clean GaN(10-10), surface Ga atom (bonded to 3 N; 0.3 Å below the surface's top heavy atom; one of 6 alike) by HSE06 ΔSCF on r2SCAN+rVV10 geometries (remark: its lab check passed, but had no case like this; its calibration, in a metal, may not carry over) → EB(Ga 2p3/2) (E_vac = 0, calibrated to one experimental line) 1122.27 eV
H-covered Si(001)-2×1, reaction H* + H* → H2(g) (recombinative desorption; both atoms leave one Ge atom) with both atoms from the first of two neighbouring top atoms that aren't dimerised (GeH-H and GeH-H), 2.36 nm² cell by ωB97M-V//r2SCAN+rVV10 with a CCSD(T) cluster correction (remark: not checked against measurements) → energy change of reaction, final state = separated products 1.17 eV, ΔE(ads. products), pre-desorption reaction energy 1.34 eV
gallium antimonide(110) surface (F-43m), 19.5 Å slab, relaxed in the 1×1 cell, cut between atomic planes 2.17 Å apart, with Ga and Sb outermost on both sides by r2SCAN (remark: may be a surface state) → ionisation potential (vacuum level minus highest occupied level) 4.67 eV
the reaction CH3CHC* → CH2CHC* + H* on Ir(111) by RPBE//rev-vdW-DF2 (remark: not checked against measurements) → reaction energy at infinite separation of the adsorbed species 0.27 eV
thermal ALD of Al3Sc on Al/Sc-terminated Al3Sc(111) using ScBr3 and then Al(CH3)3, doses: 10 Pa for 2 s then 100 Pa for 10 s, with 5 s purges by a mean-field microkinetic model on RPBE//rev-vdW-DF2 (worse than guessing on published processes) (remark: this model missed its lab check; saturation is unsure, as dense layers rebuild the surface; no growth of Al3Sc, with solid C favoured; that may be false, as this functional puts deposition too far uphill; the co-reactant alone keeps depositing its own metal; not yet steady) → net Al growth per cycle at 300 °C 0.21 atoms/nm², net Sc growth per cycle at 300 °C 0.00 atoms/nm²
C on O's site with added F near the interface of amorphous Al2O3 on amorphous InGaZnO4, 6.3 Å into the amorphous InGaZnO4 from interface 2 by r2SCAN (remark: one site in one model; includes a wider rearrangement of the stack; an unsure charge correction; not checked against measurements) → defect passivation energy, F2 molecule reference, mid-gap Fermi level of amorphous InGaZnO4 (negative = energy released) -5.09 eV, energy change on passivation from HF, evolving 1/2 H2, with the Fermi level at midgap of amorphous InGaZnO4 (exothermic < 0) -2.27 eV
α-cristobalite SiO2(101) with a single-silanol density of 4.9 nm⁻², band of the O-H stretch of hydrogen-bonded OH bonded to Si (the lower in wavenumber of 2 such; one mode per cell) at the reacting site after the step Hf-O-H* + SiCl4 → Hf-O-SiCl3* + HCl (earlier: HfCl4 binds at O-H and loses Cl as HCl, then H2O replaces the grafted group's Cl with OH, releasing HCl (three times)), 1.6 nm² cell by r2SCAN+rVV10 (remark: not checked against measurements; the product may have lower forms) → per-cell infrared absorption intensity for light polarized normal to the surface 100 km/mol
molybdenum disilicide (I4/mmm), randomly distributed substitutional Si on Mo sites, 5.8 per 100 lattice sites, or 17% of the Mo sites, atoms at rest, averaged over directions by r2SCAN + Kubo-Greenwood on PBEsol geometries (remark: not checked against measurements; the true value may be far higher, owing to localization; the host has few or slow carriers, so it may be off severalfold) → residual (zero-temperature) resistivity 341 μΩ cm, specific residual resistivity of the defects ρ0/c 59 μΩ cm per % of sites